First-principles data

1. F₈GePd (space group C2/c), species: F2: DFT (PBE) ΔE for F₂ release 1.78 eV per molecule, mass of F₂ liberated in step 1 per unit mass of starting material 5.7 %
2. BF₇Pd (space group P3m1): r2SCAN meta-GGA ΔE for F₂ release 1.76 eV per molecule, mass of F₂ liberated in step 1 per unit mass of starting material 7.6 %